DFT results

dissociation of WF₄ into WF₃ and F in the gas phase by PBE0-D3(BJ)//ωB97X-D3(BJ) (remark: not checked against measurements; a ground state's spin is unsure) => ΔE_diss(0 K) 5.20 eV
the gas-phase dissociation MoSCl4 → MoSCl3 + Cl by PBE0-D3(BJ)//ωB97X-D3(BJ) (remark: not checked against measurements) => ΔE_diss(0 K) 2.17 eV
dissociation of N₂H₄ into N₂H₃ and H in the gas phase, parent molecule: hydrazine by r2SCAN-D4//ωB97X-D3(BJ) (remark: not checked against measurements) => ΔE_diss(0 K) 3.21 eV
unimolecular gas-phase decomposition of MnBr(CO)₄ to MnBr(CO)₃ + CO by PBE0-D3(BJ)//ωB97X-D3(BJ) (remark: not checked against measurements) => ΔE_diss(0 K) 1.15 eV
the gas-phase dissociation GaO(OH) → Ga(OH) + O by PBE0-D3(BJ)//ωB97X-D3(BJ) (remark: not checked against measurements) => ΔE_diss(0 K) 3.09 eV
the gas-phase dissociation SiH2=NH → SiH2 + NH, parent molecule: silanimine by B2GP-PLYP-D3(BJ)//ωB97X-D3(BJ) (remark: not checked against measurements) => ΔE_diss(0 K) 4.67 eV
gas-phase dissociation IrMe(CO)2 → IrMe(CO) + CO by PBE0-D3(BJ)//ωB97X-D3(BJ) (remark: not checked against measurements) => ΔE_diss(0 K) 2.19 eV
the gas-phase dissociation MoCp(CO) → MoCp + CO by B2GP-PLYP-D3(BJ)//ωB97X-D3(BJ) (remark: not checked against measurements; a ground state's spin is unsure; spin-contaminated) => ΔE_diss(0 K) 2.52 eV
gas-phase dissociation Si(nPr)F2 → SiF2 + nPr by r2SCAN-D4//ωB97X-D3(BJ) (remark: not checked against measurements) => ΔE_diss(0 K) 1.76 eV
dissociation of BFBr into BF and Br in the gas phase by r2SCAN-D4//ωB97X-D3(BJ) (remark: not checked against measurements) => ΔE_diss(0 K) 2.57 eV
gas-phase dissociation SiCpF → SiCp + F by ωB97M-V//ωB97X-D3(BJ) (remark: not checked against measurements) => ΔE_diss(0 K) 6.40 eV
gas-phase dissociation MoCl4(OEt) → MoCl3(OEt) + Cl by PBE0-D3(BJ)//ωB97X-D3(BJ) (remark: not checked against measurements) => ΔE_diss(0 K) 2.40 eV
unimolecular gas-phase decomposition of GeH(NH₂) to GeH + NH₂ by ωB97M-V//ωB97X-D3(BJ) (remark: not checked against measurements) => ΔE_diss(0 K) 3.74 eV
gas-phase dissociation Ag(PMe3) → Ag + PMe3 by ωB97M-V//ωB97X-D3(BJ) (remark: not checked against measurements) => ΔE_diss(0 K) 0.46 eV
gas-phase dissociation GaCl(OEt) → GaCl + OEt by r2SCAN-D4//ωB97X-D3(BJ) (remark: not checked against measurements; a structure keeps a stray imaginary mode) => ΔE_diss(0 K) 1.50 eV
reaction Mo(PF₃)(g) → Mo(g) + PF₃(g) by r2SCAN-D4//ωB97X-D3(BJ) (remark: not checked against measurements; a ground state's spin is unsure) => ΔE_diss(0 K) 0.18 eV